Computed values

Formula & Space group & Case & Method & Remark & Result \\
\hline
cubic Rh & No. 225 & decohesion at a (111) layer of bismuth atoms substituting for rhodium, Bi areal density 4.0 nm⁻², i.e. 1 per 4 in-plane primitive cells, uncharged cell, interlayer spacing 2.19 Å at the cut & r2SCAN meta-GGA & - & decohesion stress at 0.25 Å opening without atomic relaxation 22.0 GPa; decohesion stress at 0.45 Å opening without atomic relaxation 25.6 GPa; decohesion stress at 0.65 Å opening without atomic relaxation 24.0 GPa; decohesion stress at 0.9 Å opening without atomic relaxation 19.8 GPa; decohesion stress at 1.4 Å opening without atomic relaxation 11.3 GPa; decohesion stress at 2.2 Å opening without atomic relaxation 3.75 GPa \\
tetragonal SiO2 & No. 92 & mode I cleavage on (001), α-cristobalite structure, cut between atomic planes 0.79 Å apart, with O outermost on both sides & r2SCAN meta-GGA & - & decohesion stress at 1.4 Å opening without atomic relaxation 19.4 GPa; decohesion stress at 1.9 Å opening without atomic relaxation 7.88 GPa; decohesion stress at 2.6 Å opening without atomic relaxation 2.21 GPa; decohesion stress at 3.6 Å opening without atomic relaxation 0.46 GPa \\
orthorhombic PtSi & No. 62 & mode I cleavage on (011), MnP structure, setting with c > a > b, interlayer spacing 1.03 Å at the cut, Si termination on both surfaces & r2SCAN meta-GGA & in r2SCAN the structure is unstable, or nearly so, even before it's strained & decohesion stress at 0.15 Å opening without atomic relaxation 14.8 GPa; decohesion stress at 0.3 Å opening without atomic relaxation 21.4 GPa; decohesion stress at 0.45 Å opening without atomic relaxation 23.2 GPa; decohesion stress at 0.6 Å opening without atomic relaxation 22.2 GPa; decohesion stress at 0.8 Å opening without atomic relaxation 18.7 GPa; decohesion stress at 1.05 Å opening without atomic relaxation 13.3 GPa \\
rhombohedral Al2O3 & No. 167 & cleavage fracture along a (01-12) sheet of H_i defects, corundum-type structure, 2.05 H per nm² or 1 per 2 primitive cells of the plane, neutral cell, cut between atomic planes 1.35 Å apart, with O outermost on both sides & r2SCAN meta-GGA & - & decohesion stress at 2.2 Å opening without atomic relaxation 3.64 GPa \\
orthorhombic TiSi & No. 62 & mode I cleavage on (100), FeB-type structure, b < c < a setting, cleaved across a 0.96 Å interplanar gap, Ti-terminated on both faces & r2SCAN meta-GGA & r2SCAN probably overstates the clean faces' magnetism & decohesion stress at 0.15 Å opening without atomic relaxation 15.6 GPa; decohesion stress at 0.3 Å opening without atomic relaxation 24.7 GPa; decohesion stress at 0.45 Å opening without atomic relaxation 29.4 GPa; decohesion stress at 0.6 Å opening without atomic relaxation 31.1 GPa; decohesion stress at 0.66 Å opening without atomic relaxation 31.2 GPa; decohesion stress at 0.8 Å opening without atomic relaxation 30.6 GPa \\
hexagonal Ru & No. 194 & decohesion at a (0001) layer of tungsten atoms substituting for ruthenium, W areal density 3.95 nm⁻², i.e. 1 per 4 in-plane primitive cells, uncharged cell, interlayer spacing 2.13 Å at the cut & r2SCAN meta-GGA & - & decohesion stress at 0.25 Å opening without atomic relaxation 33.2 GPa; decohesion stress at 0.45 Å opening without atomic relaxation 40.1 GPa; decohesion stress at 0.54 Å opening without atomic relaxation 40.6 GPa; decohesion stress at 0.65 Å opening without atomic relaxation 40.0 GPa; decohesion stress at 0.9 Å opening without atomic relaxation 35.2 GPa; decohesion stress at 1.4 Å opening without atomic relaxation 22.3 GPa \\
hexagonal MoTe2 & No. 194 & mode I cleavage on (0001), 2H phase, cleaved between atomic planes 3.52 Å apart, both surfaces Te-terminated & r2SCAN+rVV10 & - & decohesion stress at 1.05 Å opening without atomic relaxation 1.50 GPa; decohesion stress at 1.4 Å opening without atomic relaxation 1.27 GPa; decohesion stress at 1.9 Å opening without atomic relaxation 0.89 GPa; decohesion stress at 2.6 Å opening without atomic relaxation 0.54 GPa; decohesion stress at 3.6 Å opening without atomic relaxation 0.29 GPa \\
cubic Ge & No. 227 & decohesion at a (100) layer of silicon atoms substituting for germanium, Si areal density 1.55 nm⁻², i.e. 1 per 4 in-plane primitive cells, uncharged cell, interlayer spacing 1.42 Å at the cut & r2SCAN meta-GGA & - & decohesion stress at 0.25 Å opening without atomic relaxation 15.5 GPa; decohesion stress at 0.45 Å opening without atomic relaxation 23.3 GPa; decohesion stress at 0.56 Å opening without atomic relaxation 24.9 GPa; decohesion stress at 0.65 Å opening without atomic relaxation 24.0 GPa; decohesion stress at 0.9 Å opening without atomic relaxation 22.4 GPa; decohesion stress at 1.4 Å opening without atomic relaxation 13.4 GPa \\
Cu & Fm-3m & cleavage through a sheet of Ag on Cu sites in the (111) plane, 2.01 Ag per nm² or 1 per 9 primitive cells of the plane, neutral cell, cut between atomic planes 2.06 Å apart & r2SCAN meta-GGA & - & decohesion stress at 0.25 Å opening without atomic relaxation 17.7 GPa; decohesion stress at 0.45 Å opening without atomic relaxation 21.1 GPa; decohesion stress at 0.65 Å opening without atomic relaxation 20.2 GPa; decohesion stress at 0.9 Å opening without atomic relaxation 16.8 GPa; decohesion stress at 1.4 Å opening without atomic relaxation 10.1 GPa; decohesion stress at 2.2 Å opening without atomic relaxation 3.87 GPa \\
hexagonal TaN & No. 187 & decohesion at a (10-10) layer of fluorine atoms substituting for nitrogen, WC prototype, F coverage 2.95 nm⁻², i.e. 1 F per 4 primitive in-plane cells, charge-neutral supercell, cut through an interplanar gap of 1.70 Å, one face N-terminated and the other Ta-terminated & r2SCAN meta-GGA & r2SCAN probably overstates the clean faces' magnetism & decohesion stress at 0.25 Å opening without atomic relaxation 35.7 GPa; decohesion stress at 0.45 Å opening without atomic relaxation 45.1 GPa; decohesion stress at 0.54 Å opening without atomic relaxation 45.8 GPa; decohesion stress at 0.65 Å opening without atomic relaxation 44.5 GPa; decohesion stress at 0.9 Å opening without atomic relaxation 30.7 GPa; decohesion stress at 1.4 Å opening without atomic relaxation 5.41 GPa \\
Mo & Im-3m & cleavage through a sheet of Ta on Mo sites in the (100) plane, 2.52 Ta per nm² or 1 per 4 primitive cells of the plane, neutral cell, cut between atomic planes 1.58 Å apart & r2SCAN meta-GGA & may be of another magnetic state; r2SCAN probably overstates the clean faces' magnetism & decohesion stress at 0.25 Å opening without atomic relaxation 31.4 GPa; decohesion stress at 0.45 Å opening without atomic relaxation 41.5 GPa; decohesion stress at 0.61 Å opening without atomic relaxation 43.4 GPa; decohesion stress at 0.65 Å opening without atomic relaxation 43.3 GPa; decohesion stress at 0.9 Å opening without atomic relaxation 40.4 GPa; decohesion stress at 1.4 Å opening without atomic relaxation 29.3 GPa \\
cubic TiSrO3 & No. 221 & mode I cleavage on (110), cubic perovskite, a cut that splits one atomic plane's atoms between the two sides, O outermost on both sides & r2SCAN meta-GGA & in r2SCAN the structure is unstable, or nearly so, even before it's strained; this cut was chosen for its relaxed work, and a flat one may break fewer bonds & decohesion stress at 0.15 Å opening without atomic relaxation 17.6 GPa; decohesion stress at 0.3 Å opening without atomic relaxation 27.1 GPa; decohesion stress at 0.45 Å opening without atomic relaxation 31.3 GPa; decohesion stress at 0.55 Å opening without atomic relaxation 31.9 GPa; decohesion stress at 0.6 Å opening without atomic relaxation 31.8 GPa; decohesion stress at 0.8 Å opening without atomic relaxation 29.5 GPa \\
hexagonal Co & No. 194 & decohesion at a (0001) layer of lanthanum atoms substituting for cobalt, La areal density 4.78 nm⁻², i.e. 1 per 4 in-plane primitive cells, uncharged cell, interlayer spacing 1.98 Å at the cut & DFT (PBEsol) & - & decohesion stress at 0.25 Å opening without atomic relaxation 17.8 GPa; decohesion stress at 0.45 Å opening without atomic relaxation 23.3 GPa; decohesion stress at 0.6 Å opening without atomic relaxation 24.1 GPa; decohesion stress at 0.65 Å opening without atomic relaxation 24.1 GPa; decohesion stress at 0.9 Å opening without atomic relaxation 21.8 GPa; decohesion stress at 1.4 Å opening without atomic relaxation 14.3 GPa \\